First-principles data

P-site-doped GaP (F-43m) with 7.7×10²⁰ Ge atoms per cm³ (3.12% of that sublattice) (periodic charge-neutral doping, pristine r2SCAN lattice constants, SOC not included) was studied in TASK on r2SCAN geometries (remark: not checked against measurements), where its Fermi level below the valence band edge equals 0.198 eV and its Fermi level below the conduction band edge equals 2.401 eV.
Mg-substituted InAlP$_2$ (P-4m2, 3.12% of In atoms replaced, dopant density 3.4×10²⁰ cm⁻³) (ordered alloy phase, periodic dopants in the neutral charge state, undoped r2SCAN lattice vectors, spin-orbit effects omitted) was studied in LAK on r2SCAN geometries (remark: not checked against measurements), where its Fermi level below the valence band edge equals 0.131 eV and its Fermi level below the conduction band edge equals 2.453 eV.
Within HSE06 on r2SCAN geometries, AlSb (space group F-43m) doped with C to 1.1×10²¹ cm⁻³ (6.25% substitution of Sb) (periodic doping, neutral charge state, lattice vectors held at pristine r2SCAN+rVV10 values, SOC off) (remark: not checked against measurements) is found to have a Fermi level below the valence band edge of 0.215 eV and a Fermi level below the conduction band edge of 1.804 eV.
Si$_3$Ge:Tl (P-4m2, 4.17% of Si sites, [Tl] = 1.5×10²¹ cm⁻³) (ordered alloy, periodic neutral dopants, site beside 2 Si and 2 Ge, undoped r2SCAN lattice, site symmetry mm2, no SOC) was studied in DFT (r2SCAN) (remark: not checked against measurements; another form is close in energy, and other methods may prefer it), where its Fermi level below the valence band edge (undoped host with as many holes in rigid bands) equals 0.430 eV and its density of states at the Fermi level (undoped host with as many holes in rigid bands) equals 5.9e+21 per eV per cm³.
Within HSE06 on r2SCAN geometries, Si (Fd-3m) with Be on 1.56% of the Si sites (7.7×10²⁰ cm⁻³) (periodic array of neutral dopants, at the undoped r2SCAN lattice, no spin-orbit coupling) (remark: not checked against measurements) is found to have a Fermi level below the valence band edge (undoped host with as many holes in rigid bands) of 0.394 eV and a density of states at the Fermi level (undoped host with as many holes in rigid bands) of 6.3e+21 per eV per cm³.
Within TASK on r2SCAN geometries, Al-site-doped AlP (F-43m) with 3.8×10²⁰ Be atoms per cm³ (1.56% of that sublattice) (periodic charge-neutral doping, pristine r2SCAN lattice constants, SOC not included) (remark: not checked against measurements) is found to have a Fermi level below the valence band edge (undoped host with as many holes in jellium) of 0.082 eV.
Within DFT (r2SCAN), Al-site-doped AlP (F-43m) with 3.8×10²⁰ Zn atoms per cm³ (1.56% of that sublattice) (periodic charge-neutral doping, pristine r2SCAN lattice constants, SOC not included) (remark: not checked against measurements) is found to have a Fermi level below the valence band edge of 0.077 eV and a Fermi level below the conduction band edge of 1.950 eV.
Sb-site-doped AlSb (F-43m) with 2.7×10²⁰ C atoms per cm³ (1.56% of that sublattice) (periodic doping, neutral charge state, lattice vectors held at pristine r2SCAN+rVV10 values, SOC off) was studied in LAK on r2SCAN geometries (remark: not checked against measurements), where its Fermi level below the valence band edge (undoped host with as many holes in rigid bands) equals 0.115 eV and its density of states at the Fermi level (undoped host with as many holes in rigid bands) equals 3.6e+21 per eV per cm³.
Within LAK on r2SCAN geometries, Al-site-doped AlAs (F-43m) with 6.8×10²⁰ Zn atoms per cm³ (3.12% of that sublattice) (periodic charge-neutral doping, pristine r2SCAN lattice constants, SOC not included) (remark: not checked against measurements) is found to have a Fermi level below the valence band edge (undoped host with as many holes in rigid bands) of 0.146 eV and a density of states at the Fermi level (undoped host with as many holes in rigid bands) of 6.9e+21 per eV per cm³.
Within r2SCAN on r2SCAN+rVV10 geometries, 2H-MoSe$_2$:V (P63/mmc, [V] = 6.7×10²⁰ cm⁻³, 4.17% of Mo sites) (neutral dopants periodically arranged in the layered bulk, cell fixed to the undoped r2SCAN+rVV10 one, spin-orbit interaction omitted) (remark: not checked against measurements; the sampled k-points may miss some valleys) is found to have a Fermi level below the valence band edge (undoped host with as many holes in jellium) of 0.285 eV.
Within LAK on r2SCAN geometries, In-site-doped InAs (F-43m) with 2.8×10²⁰ Ca atoms per cm³ (1.56% of that sublattice) (periodic doping, neutral charge state, lattice vectors held at pristine r2SCAN+rVV10 values, SOC off) (remark: not checked against measurements) is found to have a Fermi level below the valence band edge (undoped host with as many holes in jellium) of 0.111 eV.
GaAlAs2 (P-4m2) with Zn on 6.25% of the Ga sites (6.8×10²⁰ cm⁻³) (ordered alloy, periodic array of neutral dopants, at the undoped r2SCAN lattice, no spin-orbit coupling) was studied in DFT (r2SCAN) (remark: not checked against measurements), where its Fermi level below the valence band edge (undoped host with as many holes in rigid bands) equals 0.186 eV and its density of states at the Fermi level (undoped host with as many holes in rigid bands) equals 5.9e+21 per eV per cm³.
AlP (space group F-43m) doped with Mg to 1.5×10²¹ cm⁻³ (6.25% substitution of Al) (periodic charge-neutral doping, pristine r2SCAN lattice constants, SOC not included) was studied in HSE06 on r2SCAN geometries (remark: not checked against measurements), where its Fermi level below the valence band edge (undoped host with as many holes in jellium) equals 0.219 eV.
InAlP$_2$:Mg (P-4m2, 12.5% of In sites, [Mg] = 1.4×10²¹ cm⁻³) (ordered alloy phase, periodic dopants in the neutral charge state, undoped r2SCAN lattice vectors, spin-orbit effects omitted) was studied in TASK on r2SCAN geometries (remark: not checked against measurements), where its Fermi level below the valence band edge (undoped host with as many holes in rigid bands) equals 0.307 eV and its density of states at the Fermi level (undoped host with as many holes in rigid bands) equals 9e+21 per eV per cm³.
Within TASK on r2SCAN geometries, InSb (F-43m) with Ge on 6.25% of the Sb sites (9.0×10²⁰ cm⁻³) (periodic array of neutral dopants, at the undoped r2SCAN+rVV10 lattice, no spin-orbit coupling) (remark: not checked against measurements) is found to have a Fermi level below the valence band edge (undoped host with as many holes in rigid bands) of 0.324 eV and a density of states at the Fermi level (undoped host with as many holes in rigid bands) of 4.6e+21 per eV per cm³.
Within TASK on r2SCAN geometries, Te-site-doped CdTe (F-43m) with 9.0×10²⁰ N atoms per cm³ (6.25% of that sublattice) (periodic doping, neutral charge state, lattice vectors held at pristine r2SCAN+rVV10 values, SOC off) (remark: not checked against measurements) is found to have a Fermi level below the valence band edge of 0.176 eV and a Fermi level below the conduction band edge of 1.770 eV.